DFT results

Ir8Ni in I4/mmm / DFT (r2SCAN) / imaginary part of the interband dielectric function at 0.5 eV 295 / imaginary part of the interband dielectric function at 0.75 eV 135 / imaginary part of the interband dielectric function at 1 eV 70 / imaginary part of the interband dielectric function at 1.25 eV 52 / imaginary part of the interband dielectric function at 1.5 eV 45 / imaginary part of the interband dielectric function at 2 eV 37
ZnMg4Ca in Pmma / DFT (r2SCAN) / imaginary part of the interband dielectric function at 3 eV 4.8 / imaginary part of the interband dielectric function at 5 eV 2.1
Zn3Cu2V in P4/mmm / DFT (r2SCAN) / imaginary part of the interband dielectric function at 0.5 eV 58 / imaginary part of the interband dielectric function at 0.75 eV 40 / imaginary part of the interband dielectric function at 1 eV 34 / imaginary part of the interband dielectric function at 1.25 eV 32 / imaginary part of the interband dielectric function at 1.5 eV 34 / imaginary part of the interband dielectric function at 2 eV 25
TiHfAs2 in R3m / DFT (r2SCAN) / imaginary part of the interband dielectric function at 3 eV 18 / imaginary part of the interband dielectric function at 5 eV 9.0
InZn2Cu in P21/m / DFT (r2SCAN) / imaginary part of the interband dielectric function at 3 eV 7.8 / imaginary part of the interband dielectric function at 5 eV 3.1
Y3Au2Ga7 in Cmmm / DFT (r2SCAN) / imaginary part of the interband dielectric function at 3 eV 14 / imaginary part of the interband dielectric function at 5 eV 8.2
GaIr3 in Imm2 / DFT (r2SCAN) / imaginary part of the interband dielectric function at 3 eV 23 / imaginary part of the interband dielectric function at 5 eV 8.7
InZn2Ni in Cmcm / DFT (r2SCAN) / imaginary part of the interband dielectric function at 3 eV 19 / imaginary part of the interband dielectric function at 5 eV 4.8
LaCu3Ga2 in P63/mmc / DFT (r2SCAN) / imaginary part of the interband dielectric function at 3 eV 10 / imaginary part of the interband dielectric function at 5 eV 8.1
Ag2TeO4 (silver tellurate) in C2/m / DFT (r2SCAN) / imaginary part of the interband dielectric function at 3 eV 2.5 / imaginary part of the interband dielectric function at 5 eV 3.0
AlAg8Mg2 in Immm / DFT (r2SCAN) / imaginary part of the interband dielectric function at 3 eV 5.9 / imaginary part of the interband dielectric function at 5 eV 3.6
Al3Co2Ti in P4/mmm / DFT (r2SCAN) / imaginary part of the interband dielectric function at 0.5 eV 62 / imaginary part of the interband dielectric function at 0.75 eV 41 / imaginary part of the interband dielectric function at 1 eV 31 / imaginary part of the interband dielectric function at 1.25 eV 23 / imaginary part of the interband dielectric function at 1.5 eV 21 / imaginary part of the interband dielectric function at 2 eV 16
Fe6MnCr in R-3m / DFT (r2SCAN) / imaginary part of the interband dielectric function at 3 eV 18 / imaginary part of the interband dielectric function at 5 eV 6.9
Ag3SrGe in P4/nmm / DFT (r2SCAN) / imaginary part of the interband dielectric function at 3 eV 6.4 / imaginary part of the interband dielectric function at 5 eV 3.8
W2Nb2Ta in Cmcm / DFT (r2SCAN) / imaginary part of the interband dielectric function at 0.5 eV 69 / imaginary part of the interband dielectric function at 0.75 eV 33 / imaginary part of the interband dielectric function at 1 eV 20 / imaginary part of the interband dielectric function at 1.25 eV 18 / imaginary part of the interband dielectric function at 1.5 eV 21 / imaginary part of the interband dielectric function at 2 eV 21
AmLa2 in R-3m / DFT (r2SCAN) / imaginary part of the interband dielectric function at 3 eV 10 / imaginary part of the interband dielectric function at 5 eV 3.2
GaMgRb2Sb2 in Ibam / r2SCAN+rVV10 / imaginary part of the interband dielectric function at 0.5 eV 0.08 / imaginary part of the interband dielectric function at 0.75 eV 0.15 / imaginary part of the interband dielectric function at 1 eV 0.17 / imaginary part of the interband dielectric function at 1.25 eV 0.52 / imaginary part of the interband dielectric function at 1.5 eV 6.7 / imaginary part of the interband dielectric function at 2 eV 13
Cu2Te2Se5 in C2/m / r2SCAN+rVV10 / imaginary part of the interband dielectric function at 0.5 eV 27 / imaginary part of the interband dielectric function at 0.75 eV 21 / imaginary part of the interband dielectric function at 1 eV 22 / imaginary part of the interband dielectric function at 1.25 eV 18 / imaginary part of the interband dielectric function at 1.5 eV 20 / imaginary part of the interband dielectric function at 2 eV 24
MoWTeS3 in P3m1 / r2SCAN+rVV10 / imaginary part of the interband dielectric function at 0.5 eV 0.01 / imaginary part of the interband dielectric function at 0.75 eV 0.11 / imaginary part of the interband dielectric function at 1 eV 4.0 / imaginary part of the interband dielectric function at 1.25 eV 3.3 / imaginary part of the interband dielectric function at 1.5 eV 4.1 / imaginary part of the interband dielectric function at 2 eV 8.2
Sc3FeCo2 in P4/mmm / DFT (r2SCAN) / imaginary part of the interband dielectric function at 3 eV 15 / imaginary part of the interband dielectric function at 5 eV 9.4
GaNiNb in P-6m2 / DFT (r2SCAN) / imaginary part of the interband dielectric function at 3 eV 15 / imaginary part of the interband dielectric function at 5 eV 12
Er5Pt2Bi in I4/mcm / DFT (r2SCAN) / imaginary part of the interband dielectric function at 3 eV 10 / imaginary part of the interband dielectric function at 5 eV 8.4
Ba2LaSe3 in P-3m1 / r2SCAN+rVV10 / imaginary part of the interband dielectric function at 0.5 eV 20 / imaginary part of the interband dielectric function at 0.75 eV 9.2 / imaginary part of the interband dielectric function at 1 eV 2.5 / imaginary part of the interband dielectric function at 1.25 eV 1.1 / imaginary part of the interband dielectric function at 1.5 eV 1.7 / imaginary part of the interband dielectric function at 2 eV 1.2
Ca3Cu2Ga9 in Immm / DFT (r2SCAN) / imaginary part of the interband dielectric function at 3 eV 18 / imaginary part of the interband dielectric function at 5 eV 5.9